First-principles data

GGA-PBEsol predicts that N substituting for O (site 5 of 6) in Sr4Hf3TiO12 (P-1) (1 in 24) has a calculated maximum bandgap in the neighbourhood of the Fermi energy of 1.564 eV and a calculated energy of the lowest unoccupied state relative to the highest occupied state of 0.309 eV.
r²SCAN predicts that the neutral Th vacancy in ThTa2O7 (thorium tantalum oxide) (P-1) (supercell of 40 atoms) has a cell spin magnetic moment of 2 μB and a maximum local spin moment of 0.624 μB.
GGA-PBEsol predicts that the neutral Au vacancy (site 2 of 7) in Au-Cu compound Au13Cu3 (Amm2) (Au-rich limit, 32-atom supercell) has a ΔE_f of 0.66 eV.
r2SCAN+rVV10 predicts that a neutral Sb self-interstitial in In2PSb (Pm) (24-atom supercell, referenced to the pure elements) has a ΔE_f of 2.70 eV.